Q: What does GGA-PBEsol give for Ca3AgMg2 intermetallic (P4/mmm, No. 123)?
A: The bulk elastic modulus is 30 GPa.

Task: estimate the GGA-PBEsol result for Ta2NiAl3 intermetallic (R-3m, No. 166).
Answer: bulk elastic modulus 181 GPa

Q: What does GGA-PBEsol give for Ti2PdSi2 (titanium palladium silicide) (Immm, No. 71)?
A: The bulk elastic modulus is 167 GPa.

Task: estimate the PET-OMat-S (machine-learned potential) result for NaLi2BiBr6 (R3).
Answer: bulk elastic modulus 18 GPa

Task: estimate the SevenNet-0 (machine-learned potential) result for TiNb6In intermetallic (Pm-3, No. 200).
Answer: bulk elastic modulus 157 GPa

Q: What does PET-OMAD-S (machine-learned potential) give for ScAlB4 (scandium aluminum boride) (Pmmm, No. 47)?
A: The bulk elastic modulus is 191 GPa.

Q: What does PET-OMat-S (machine-learned potential) give for Mg3ZrPd4 (P4/mmm)?
A: The bulk elastic modulus is 96 GPa.

Task: estimate the GGA-PBEsol result for Rb2In2SiGe3O12 (P1, No. 1).
Answer: bulk elastic modulus 96 GPa

Q: What does LC-ωPBE give for Tl2SBr2Cl4 (I4/mmm, No. 139)?
A: The bulk elastic modulus is 15 GPa.

Task: estimate the AM05 result for half-Heusler TiIrSb.
Answer: bulk elastic modulus 174 GPa

Task: estimate the PET-OMAD-S (machine-learned potential) result for SrSc2HfO6 (strontium scandium hafnium oxide) (P-3m1, No. 164).
Answer: bulk elastic modulus 148 GPa

Task: estimate the GGA-PBEsol result for Pt5Cd intermetallic (Cmmm, No. 65).
Answer: bulk elastic modulus 243 GPa

Q: What does PET-MAD-S 1.6 (machine-learned potential) give for TaNb2TiN4 (tantalum niobium titanium nitride) (P3m1, No. 156)?
A: The bulk elastic modulus is 256 GPa.

Q: What does rVV10 give for ZnSbI (Cmcm, No. 63)?
A: The bulk elastic modulus is 23 GPa.

Task: estimate the GGA-PBEsol result for VIrAl2 intermetallic (P4/mmm, No. 123).
Answer: bulk elastic modulus 194 GPa

Task: estimate the GGA-PBEsol result for ScTiPd4Al2 intermetallic (P4/mmm, No. 123).
Answer: bulk elastic modulus 159 GPa